formula; symmetry; case; functional; remark; net unpaired spin inside the atomic Voronoi polyhedron [electrons]
monoclinic HfO2; P2_1/c, monoclinic; aluminum–lutetium defect pair (Al_Hf–Lu_Hf), charge -1, spin 1/2, about C1 symmetry, nucleus: Hf with 7 O at 2.07 to 2.21 Å, 3.17 Å from the atom with the most spin; DD-PBE0 on HSE06 geometries; this charge is never the stable one; -0.005